DFT results

MoN(10-10) (P63mc) on a ZnS(110) (F-43m) substrate
functional: r²SCAN+rVV10
remark: this method failed a lab check: work of separation
work of separation per unit area: 1.65 J/m²

AlGaAs2(100) (P-4m2) [zincblende (110)] on a CdSiAs2(110) (I-42d) substrate
functional: r²SCAN+rVV10 with dielectric-dependent hybrid r²SCAN band edges
remark: not checked against measurements
VBO (AlGaAs2 − CdSiAs2): -0.10 eV
CBO (AlGaAs2 − CdSiAs2): 0.21 eV

Zn0.3125Mg0.6875S0.8125Se0.1875/MgSSe (6.25% Se) interface, strained to Zn0.9375Cd0.0625Se (001)
functional: HSE06 with spin–orbit coupling
CBO (MgS0.9375Se0.0625 − Zn0.3125Mg0.6875S0.8125Se0.1875): 0.226 eV
VBO (Zn0.3125Mg0.6875S0.8125Se0.1875 − MgS0.9375Se0.0625): 0.461 eV
computed bandgap of Zn0.3125Mg0.6875S0.8125Se0.1875: 3.652 eV
computed bandgap of MgS0.9375Se0.0625: 4.339 eV

AlGaN2(0001) contacted by RhPb2
functional: r²SCAN with HSE06 band edges
remark: this method failed its lab check
n-type SBH: 1.54 eV
p-type SBH: 2.65 eV

ReB2 on β-Ga2O3(-201)
functional: r²SCAN
interfacial energy per unit area (γ_int): 0.81 J/m²

Nb3Te4(10-10) (P63/m) on an InPO4(011) (Cmcm) substrate
functional: r²SCAN+rVV10
remark: this method failed a lab check: work of separation
work of separation per unit area: 1.46 J/m²

ZrTe2(0001) (P-3m1) on a Nb4AlC3(0001) (P63/mmc) substrate
functional: r²SCAN+rVV10
work of separation per unit area: 1.71 J/m²
shortest interatomic distance across the interface: 2.77 Å
Φ(ZrTe2) − Φ(Nb4AlC3): 0.53 eV

CdS(10-10) contacted by Mg
functional: r²SCAN with HSE06 band edges
remark: this method failed a lab check: a barrier's change between two contacts on one III–V crystal; this method failed a lab check: a barrier's change between two nitrides or other such compounds on Si or Ge
n-type SBH: -0.18 eV
p-type SBH: 2.34 eV

HfO2–BiRe interface
functional: r²SCAN
remark: a learned potential made the glass; this method failed a lab check: effective work function on HfO₂
WF_eff: 4.313 eV

Ta(111) (Im-3m)/BaAl2O4(0001) (P6322) interface
functional: r²SCAN+rVV10 with HSE06 band edges
remark: this method failed a lab check: a barrier's change between two metals on one substrate
n-type SBH: 1.61 eV
p-type SBH: 4.02 eV

Gd2BiO2(001) (I4/mmm) on a Gd3GaO6(110) (Cmc21) substrate
functional: r²SCAN+rVV10
remark: this method failed a lab check: work of separation
work of separation per unit area: 1.26 J/m²

Ba3As14(011) (P21/c) on a CdS(10-10) (P63mc) substrate
functional: r²SCAN+rVV10
work of separation per unit area: 0.35 J/m²
shortest interatomic distance across the interface: 2.58 Å
potential step due to the interface dipole: -0.33 eV

Pm-3m ZrIr3(110) on Im-3m Ta(110)
functional: r²SCAN+rVV10
work of separation per unit area: 6.05 J/m²
shortest interatomic distance across the interface: 2.51 Å
Φ(ZrIr3) − Φ(Ta): -0.22 eV

ZrSiO4(100) (I41/amd) on an AgScSe2(10-10) (P-3m1) substrate
functional: r²SCAN+rVV10 with HSE06 band edges
VBO (ZrSiO4 − AgScSe2): -3.86 eV
CBO (ZrSiO4 − AgScSe2): 1.28 eV

TiAl3(101) (I4/mmm)/Ba2ZnAs2(110) (Ibam) interface
functional: r²SCAN+rVV10 with HSE06 band edges
remark: this method failed a lab check: a barrier's change between two metals on one substrate
n-type SBH: 0.37 eV
p-type SBH: 0.75 eV

amorphous Si0.9Y0.1O1.95 on monolayer WS2
functional: r²SCAN with hybrid band edges
remark: a learned potential made the glass; this method failed its lab check
conduction band offset (barrier for electrons): 2.53 eV
valence band offset (barrier for holes): 4.235 eV

Ta(110)/RuSi(110)
functional: r²SCAN+rVV10
remark: this method failed its lab check
interface separation energy: 4.58 J/m²
metal–substrate work of adhesion Wa (not exceeding 2σ_metal): 4.58 J/m²
Young's contact angle: 53 °

Cr2AlC(0001) (P63/mmc) on a Ga2Te5(121) (I4/m) substrate
functional: r²SCAN+rVV10
remark: this method failed a lab check: work of separation
work of separation per unit area: 2.94 J/m²

CuGaSe2(101) (I-42d) on a ZnSiAs2(101) (I-42d) substrate, fit 2
functional: r²SCAN+rVV10 with dielectric-dependent hybrid r²SCAN band edges
remark: this method missed its lab check
VBO (CuGaSe2 − ZnSiAs2): -0.46 eV
CBO (CuGaSe2 − ZnSiAs2): -0.92 eV

CoSi2(111) (Fm-3m)/CaO2H2(0001) (P-3m1) interface
functional: r²SCAN+rVV10 with HSE06 band edges
remark: this method failed a lab check: a barrier's change between two metals on one substrate
n-type SBH: 4.46 eV
p-type SBH: 1.68 eV

Mo2C(010) (Pbcn) on a SnO2(100) (P42/mnm) substrate
functional: r²SCAN+rVV10
remark: this method failed a lab check: work of separation
work of separation per unit area: 3.00 J/m²

SiGe(001) contacted by Au2Pb
functional: r²SCAN with HSE06 band edges
remark: this method failed its lab check
n-type SBH: 0.75 eV
p-type SBH: 0.28 eV

HfO2–largely disordered Zn3W interface, with 4.5 O/nm² at the interface
functional: r²SCAN
remark: a learned potential made the glass; this method failed its lab check
WF_eff: 4.563 eV

Ag2O(100) (Pn-3m) on a TiO2(100) (P42/mnm) substrate
functional: r²SCAN+rVV10 with HSE06 band edges
VBO (Ag2O − TiO2): 1.00 eV
CBO (Ag2O − TiO2): -1.34 eV